Computed values

At the rev-vdW-DF2 level, the reaction Rh(acac)(CO)2* → Rh(acac)(CO)* + CO* on Rh(111) precovered with 5.7 NH per nm² (1.57 nm² cell, acac: acetylacetonate) shows a Rh-C distance in the transition state (breaking bond) of 2.65 Å, a magnitude of the transition state's imaginary frequency (rigid slab) of 240 cm-1, a net Bader charge on the adsorbate in the transition state of -0.51 e and a zero-point correction to the forward barrier of -0.03 eV.